Computed values

## Li2MoS4 [I-42m, tetragonal]
r²SCAN+rVV10 results
Bader charge on S: -0.84 e